Calculated properties

## rock-salt ScN in Fm-3m, (001) surface, 18.1 Å film
PET-MAD-S 1.6 (machine-learned potential) results
surface energy γ: 1.47 J m⁻²

## Li₂TaNbO₆ in R3
PBE results
theoretical maximum gap around the Fermi energy: 3.538 eV
theoretical HOMO-LUMO gap: 3.538 eV

## chalcopyrite silver gallium disulfide(110) surface in I4̄2d, 6.0 Å thick film
r2SCAN+D4 results
CBM depth below vacuum: 3.80 eV

## L12 Pd₃Sn(111) surface, 7.0 Å thick film
PBE results
average nearest-neighbor distance: 2.818 Å
film thickness (nucleus to nucleus): 4.652 Å
closest atom–atom distance: 2.811 Å

## Bi₃SbTe₆, neutral Te-site vacancy (site 1 of 6) in a sheet, 20-atom cell, μ_i = μ_i(pure element)
MACE-MPA-0+D3(BJ) (machine-learned potential) results
formation energy E_f: 1.18 eV

## Y2AlSnGe2, (100) film, about 10 Å thick (on the ordered crystal's own axes), with La for the outermost Y
PBE results
average nearest-neighbor distance: 2.897 Å
thickness excluding van der Waals radii: 8.909 Å
minimum distance d_min from a substitution site to any atom in the rest of the slab: 2.973 Å

## MnSb₂F₁₂ in P1̄, two-dimensional crystal, 1L
LDA results
remark: doubtful
hole effective mass m_h* harmonically averaged over directions: 3.390 mₑ

## Zr4CN3 in R-3m, (11-20) surface, 6.5 Å film
PBE results
density of states within about 0.2 eV of the Fermi energy: 0.492 states/eV per atom

## Ga₃PAsSb in P3m1, neutral Li in an interstitial position, simulation box of 24 atoms
r2SCAN+rVV10 results
density of states within about 0.4 eV of the Fermi energy: 0.148 states/eV per atom

## WAl₅ in P6₃22
PBEsol results
density of states within about 0.4 eV of the Fermi energy: 0.187 states/eV per atom

## Fe6CoPdNi2 in P4mm
r²SCAN results
heat of formation: -0.07 eV/atom

## Ni₂GeSi(010) surface in P2₁/m, 5.1 Å thick film
WC results
remark: doubtful: it includes the strain energy of another functional's geometry
surface energy γ: 1.91 J m⁻²

## γ-copper monobromide in F4̄3m
r²SCAN results
shear modulus (VRH average): 11.38 GPa
Hill-averaged Young's modulus: 31.73 GPa
c11: 57.91 GPa
c12: 45.42 GPa
c44: 17.00 GPa
ν_VRH: 0.393
measured: C11 = 43.5 GPa, C12 = 34.9 GPa, C44 = 14.7 GPa

## ThAl4C4 in I4/m, Hg substituting for Al, 1 in 12
r2SCAN+SOC results
density of states within about 0.4 eV of the Fermi energy: 0.267 states/eV per atom

## ScGa₂Al₃N₆(010) surface in C2/m, 4.5 Å thick film
MACE-MPA-0+D3(BJ) (machine-learned potential) results
surface energy γ: 2.86 J m⁻²

## LiCuH₂(110) surface in I4̄2d, 6.0 Å thick film
PBE results
E_vac − E_VBM: 4.26 eV

## ZnO in F-43m
PBEsol results
shear modulus (VRH average): 38.85 GPa
Hill-averaged Young's modulus: 107.0 GPa
c11: 169.8 GPa
c12: 132.9 GPa
c44: 63.65 GPa
ν_VRH: 0.377
measured: ZnO (P63mc): Young's modulus = 123 GPa; ZnO (wurtzite, P63mc): Poisson's ratio = 0.35 (single crystal, average computed from measured stiffnesses); ZnO (zincite, P63mc): shear modulus = 44.2 GPa (polycrystal, 298 K, 99% dense, ultrasonic interferometry)

## Mg₈SiGe₃ in Pm3̄m
PBE results
shear modulus (VRH average): 43.77 GPa
Hill-averaged Young's modulus: 102.4 GPa
maximum phonon frequency at Γ (simulation cell): 328.3 1/cm
ΔH_mix relative to Mg₂Si (Fm3̄m) and Mg₂Ge (Fm3̄m): 0.15 meV/atom
ν_VRH: 0.169
speed of sound (longitudinal, polycrystalline): 6.277 km/s

## Ga₂AlAs₃ in Cm, neutral antisite Al on the Ga sublattice, simulation box of 30 atoms
HSE06@PBE results
theoretical maximum gap around the Fermi energy: 1.960 eV
theoretical HOMO-LUMO gap: 1.960 eV

## HgZn₅Se₆ in Pm
PET-OMat-S (machine-learned potential) results
heat of formation: -0.61 eV/atom

## PdSeS in P2₁/c, neutral Se-site vacancy, 24-atom cell, μ_i = μ_i(pure element)
rev-vdW-DF2 results
formation energy E_f: 1.52 eV

## wurtzite aluminium nitride(101̄0) surface, 8.1 Å thick film
LDA results
CBM depth below vacuum: 3.23 eV
measured: AlN (P63mc): electron affinity = 1.9 eV

## rutile vanadium(IV) oxide(100) surface, 11.5 Å thick film
revPBE results
magnetization M: 0.33 Bohr magnetons per atom

## PtCu₂(100) surface in I4/mmm, 6.9 Å thick film
PBEsol results
E_vac − E_F: 4.69 eV

## MoSeTe in P6̄m2, neutral antisite Mo on the Te sublattice, simulation box of 24 atoms
rev-vdW-DF2 results
remark: doubtful
total magnetization of the cell: 0.225 μ_B
maximum site-projected spin moment: 0.110 μ_B

## Pb2ZrTiO6 in Imm2
SevenNet-0 (machine-learned potential) results
heat of formation: -2.40 eV/atom

## beta-cristobalite silicon(IV) oxide(110) surface in I4̄2d, 5.3 Å thick film
RPBE+D3 results
E_vac − E_VBM: 7.07 eV
measured: SiO2 (amorphous): ionisation energy = 9.4 eV

## lithium metaborate(110) surface in I4̄2d, 7.4 Å thick film
rSCAN results
CBM depth below vacuum: 0.69 eV

## sodium monosulfide in Fm3̄m
PBE+D3(BJ) results
remark: doubtful: it includes the strain energy of another functional's geometry
heat of formation: -1.18 eV/atom
measured: formation enthalpy = -92.4 kcal/mol, or -1.34 eV/atom (298 K)

## ZrS2 in P21/c, neutral Cu interstitial, 24-atom cell, S-rich
PBE results
remark: doubtful: it includes the strain energy of another functional's geometry
formation energy E_f: 0.49 eV

## Al₄P₃As in R3m
PBEsol results
lowest ω_opt(Γ) (< 0 if imaginary): 67.17 1/cm
average electronic part of the relative permittivity: 8.605
static refractive index n(0) averaged over directions: 2.933
birefringence Δn (n_e − n_o): -0.002

## InGaN₂ in R3m
PBE results
atomic volume: 13.9 Å³ per atom